- MgGa2SnO6 [P-3m1], neutral Ga-on-Mg antisite, 40-atom cell, from the pure elements: DFT (r2SCAN) E_f 1.9 eV